{"formula": "CeSr2NaS4", "sg": "P2/m, no. 10", "xc": "r2SCAN+rVV10", "me* [mₑ]": 0.59}